Computed values

LaBiAl2O6 in #155 by GGA-PBEsol (remark: without LO-TO splitting) -> highest zone-center phonon 753 cm⁻¹
Rb2InCuCl6 in #225, -2.4% isotropic strain within the (001) plane by r²SCAN (remark: doubtful: the gap is so narrow that the bands may be crossed or inverted) -> calculated band gap 0.03 eV
As4S3Se3, sheet by HSE06@PBE (remark: doubtful) -> electron affinity 4.12 eV
Cs2AgSbCl6 double perovskite in Fm-3m by GGA-PBEsol -> static dielectric constant 13.0
Pb3ZrHf2O9 in #123 by r²SCAN (remark: doubtful) -> hole mass (harmonic mean over directions) 1.673 m_e
Zn8S5Se3 in #156 by PET-OMat-S (machine-learned potential) -> formation energy -0.77 eV per atom
trigonal barium disilicide by WC -> lowest optical phonon at the zone centre (negative if imaginary) 143.6 cm⁻¹
AgCuSnSe3 in #8, uniaxial strain ε = +1.5% along [100] by PBE+D3 -> calculated band gap 0.00 eV
HfZrO4 in P-4m2, -1.5% biaxial strain in the (001) plane by GW (G0W0@PBE) -> calculated smallest direct gap 6.073 eV
BaSrZr2O6 in Pmm2 by MACE-MPA-0 (machine-learned potential) -> volume 15.1 Å³ per atom
VCl2 in C2/m, +2.25% biaxial strain in the (001) plane by optB88-vdW -> calculated band gap 1.35 eV
Ga6P5As in P3m1, +2.25% shear strain between [0001] and [1-100] by r²SCAN -> energy relative to the unstrained cell 1.474 meV/atom, shear stress 1.015 GPa